According to HSE06+D3(BJ), a neutral vacant Br site (Va(Br)) (site 1 of 3) in orthorhombic ZrIBr2 (Amm2, #38) (simulation box of 32 atoms) has a theoretical largest spacing between adjacent energy levels near the Fermi level of 0.225 eV and a theoretical gap between the highest occupied and lowest unoccupied levels of 0.000 eV.
At the SOGGA level, a neutral Zn vacancy (site 2 of 4) in Zn7SSe6 (Imm2) (28-atom cell) shows a theoretical largest spacing between adjacent energy levels near the Fermi level of 1.243 eV and a theoretical gap between the highest occupied and lowest unoccupied levels of 0.000 eV.
According to SCAN0, tetragonal Cs2NbSBr5 (I4mm, #107) has a theoretical largest spacing between adjacent energy levels near the Fermi level of 3.358 eV and a theoretical gap between the highest occupied and lowest unoccupied levels of 3.358 eV.
At the r2SCAN+D3(BJ)-ATM level, pinchite (Hg5O4Cl2) shows a theoretical largest spacing between adjacent energy levels near the Fermi level of 0.604 eV and a theoretical gap between the highest occupied and lowest unoccupied levels of 0.604 eV.